[DFT (PBE)] orthorhombic Hf₄Bi₂NaKO₁₂ in Pmm2, #25 (remark: doubtful: it includes the strain energy of another functional's geometry): enthalpy of mixing ΔH_mix from the Amm2 end members KBiHf₂O₆ and NaBiHf₂O₆ = 0.407 meV per atom